| Compound | Space group | Functional | Theoretical largest energy gap near the Fermi level [eV] | Theoretical ε(lowest unoccupied) − ε(highest occupied) [eV] |
|---|---|---|---|---|
| Ca₆SeTe₅ | C2/m, No. 12 | SOGGA11-X | 4.163 | 4.163 |